First-principles data

At the r2SCAN+rVV10 level, Co2Al2S5 (R3m) shows a calculated smallest direct gap of 0.62 eV.